SrTiO3 [R-3c], Co on Ti's site, in the growth that favours it most by r²SCAN with HSE06 band edges (remark: further charges may be stable; By its imaginary polar vibration the perfect crystal would distort at 0 K, and these numbers are for the undistorted form) => formation energy with Fermi level at valence band top (charge +3) -0.98 eV, formation energy with Fermi level at valence band top (charge +2) -1.22 eV, formation energy with Fermi level at valence band top (charge +1) -0.43 eV
Rb6KO4 [P63mc, #186] by r²SCAN => spin wave stiffness 369 meV Å², exchange stiffness 0.57 pJ/m
La12Co6Sb [Im-3] by r²SCAN => Curie Weiss temperature 131 K
V2Rh5Ir [Amm2, #38] by r²SCAN => field gradient Vzz (Ir) 6.93 ×10²¹ V/m², field gradient's asymmetry (Ir) 0.92, quadrupole coupling size (Ir) 137 MHz, highest NQR line (Ir) 77.3 MHz
YRu2IrC [P4/mmm, #123] by r²SCAN => field gradient Vzz (Ru) 3.09 ×10²¹ V/m², field gradient's asymmetry (Ru) 0.01, quadrupole coupling size (Ru) 34.3 MHz
Ca3Co(CN)3 [P63/m, #176], at a temperature of 300 K by r²SCAN => four phonon percent of heat carrying phonons scattering 8, tunnelling percent of conductivity 13
black P [Cmce, #64], H_i defect by HSE (remark: further charges may be stable) => transition level below conduction band (+1/-1) 0.14 eV
CrRh5Pd2 [I4/mmm, #139] by r²SCAN + spin-orbit coupling => magnetic anisotropy constant -0.19 MJ/m³, magnetic anisotropy energy -0.13 meV per magnetic atom
YPt2Ga3 [P6/mmm] by r²SCAN => field gradient Vzz (Pt) -2.53 ×10²¹ V/m², field gradient's asymmetry (Pt) 0.00
AuSnTe [P213, #198] by r²SCAN+rVV10 => field gradient Vzz (Au) -2.43 ×10²¹ V/m², field gradient's asymmetry (Au) 0.00, quadrupole coupling size (Au) 32.2 MHz, highest NQR line (Au) 16.1 MHz
Np2MnIr3 [R-3m, #166] by r²SCAN => field gradient Vzz (Ir) -23.1 ×10²¹ V/m², field gradient's asymmetry (Ir) 0.47
Sb(0001) on KCl(001) (rock salt type) by r²SCAN+rVV10 => spacing 3.51 Å
NiIr5 [Cmmm, #65] by r²SCAN + spin-orbit coupling => orbital moments (spins along b, Ni) 0.013 μB, orbital moments (spins along a, Ni) 0.006 μB
rhombohedral PdCoO2(01-15)/sillenite Bi12SiO20(100) Schottky contact by r²SCAN+rVV10 with HSE06 band edges (remark: this method failed a lab check: a barrier's change between two metals on one substrate) => electron barrier 1.02 eV
TiCrMn [Imma, #74] by r²SCAN => Curie Weiss temperature 129 K, magnon bandwidth 595 meV, spin wave stiffness 1070 meV Å², exchange stiffness 9.4 pJ/m
Mn [Im-3m] by r²SCAN => Curie Weiss temperature -1450 K